{"compound": "HfY3As4", "space_group": "Cmmm, orthorhombic", "method": "r2SCAN", "unscreened free-carrier plasma energy ħω_p [eV]": 3.97, "lowest principal unscreened plasma frequency [eV]": 3.91, "ħω of the lowest plasmon [eV]": 17.07, "opaque-surface solar absorptance α_sol [%]": 61, "visible light transmittance of a 10 nm film [%]": 38, "spectral width of the indefinite-permittivity range [eV]": 0.00}